First-principles data

Al on Si's site near the interface of SiO2 on the polar faces of Al0.25Ga0.75N (5.7 Å into the amorphous SiO2 from interface 2, the N face, (000-1), of Al0.25Ga0.75N against SiO2, at a site bonded to 4 O) was studied in hybrid DFT (HSE06) (remark: one site in one model; this method missed its lab check), where its isotropic hyperfine coupling constant A_iso of the 17O nucleus with the most spin density, charge state +2 equals -52.1 MHz. interstitial O near the interface of amorphous HfO2 on amorphous In2O3 (2.9 Å into the amorphous In2O3 from interface 2, bonded to 1 Hf + 2 In at charge +1, bonded to 4 In at charge -2) was studied in hybrid DFT (HSE06) (remark: one site in one model; its depth differs with its charge; this method missed its lab check), where its isotropic hyperfine coupling constant A_iso of the 17O nucleus with the most spin density, charge state -1 equals -72.9 MHz. near-interfacial F_i defect in an a-Al₂O₃/a-InGaZnO₄ stack (6.3 Å into the amorphous InGaZnO4 from interface 2, bonded to 2 In at charge +1, bonded to 2 In + 1 Zn at charge -1) was studied in hybrid DFT (HSE06) (remark: one site in one model; this method missed its lab check), where its isotropic hyperfine coupling constant A_iso of the 17O nucleus with the most spin density, charge state 0 equals -76.1 MHz. near-interfacial O_i defect in an a-HfO₂/a-InGa₃Zn₂O₈ stack (0.0 Å into the amorphous HfO2 from interface 2, bonded to 2 O at charge +2, bonded to 2 Hf + 1 In + 1 Zn at charge -2) was studied in hybrid DFT (HSE06) (remark: one site in one model; its depth differs with its charge; this method missed its lab check), where its isotropic hyperfine coupling constant A_iso of the 17O nucleus with the most spin density, charge state +1 equals -54.7 MHz. Within hybrid DFT (HSE06), In on Si's site near the interface of amorphous SiO2 on amorphous InGaZnO4 (5.8 Å into the amorphous SiO2 from interface 2, at a site bonded to 4 O) (remark: one site in one model; this method missed its lab check) is found to have an isotropic hyperfine coupling constant A_iso of the 17O nucleus with the most spin density, charge state +2 of -51.5 MHz. Within hybrid DFT (HSE06), substitutional aluminum (Al_In) near the interface in an amorphous Al₂O₃-on-In₃GaZn₂O₈ stack, both layers amorphous (2.3 Å into the amorphous In3GaZn2O8 from interface 1, at a site bonded to 5 O) (remark: one site in one model; this method missed its lab check) is found to have an isotropic hyperfine coupling constant A_iso of the 17O nucleus with the most spin density, charge state +1 of -70.0 MHz. Within hybrid DFT (HSE06), oxygen vacancy with 2 incorporated fluorine atoms near the interface of amorphous La₂O₃ on amorphous HfO₂ (0.5 Å into the amorphous HfO2 from interface 1) (remark: one site in one model; its depth differs with its charge; this method missed its lab check) is found to have an isotropic hyperfine coupling constant A_iso of the 17O nucleus with the most spin density, charge state +4 of -17.5 MHz.